Simulation summary

Task: estimate the TM result for an antimony atom occupying an aluminum lattice site (SbAl) in cubic aluminium nitride (No. 216) (1 of 27 replaced) (remark: doubtful).
Answer: net spin magnetic moment per cell 0.427 μ_B and maximum local spin moment 0.046 μ_B